{"compound": "LiTaAl2", "space_group": "P4/mmm", "system": "(311) surface", "method": "r²SCAN", "surface energy [J/m²]": 1.89}
{"compound": "Ga7 O12 Rh1", "space_group": "P-1", "system": "(01-1) slab", "method": "r²SCAN", "surface energy [J/m²]": 1.03}
{"compound": "Ce1 Mg1 O8 V2", "space_group": "C2/m", "system": "(11-2) slab", "method": "r²SCAN", "surface energy [J/m²]": 0.52}
{"compound": "La1 Sb1", "space_group": "P6_3/mmc", "system": "(10-10) slab", "method": "r²SCAN+rVV10", "surface energy [J/m²]": 0.58}
{"compound": "Fe1 Pt7 Ru8 Sc15 V1", "space_group": "R3m", "system": "(0001) slab", "method": "r²SCAN", "surface energy [J/m²]": 1.99}
{"compound": "Os3Si4P3", "space_group": "Im-3m", "system": "(211) surface", "method": "r²SCAN", "remark": "may be polar", "surface energy [J/m²]": 1.68}
{"compound": "LaNi2Ir3", "space_group": "Amm2", "system": "(113) surface, no spin", "method": "r²SCAN", "surface energy [J/m²]": 1.96}
{"compound": "thiospinel CuIr2S4", "system": "(311) slab", "method": "r²SCAN+rVV10", "surface energy [J/m²]": 1.24}